According to LDA, Y4Cu2LiAgC2 (I4/mmm) (remark: doubtful: it includes the strain energy of another functional's geometry) has a mixing energy relative to Y2CuAgC and Y2CuLiC in the P4/mmm structure of -5.892 meV/atom.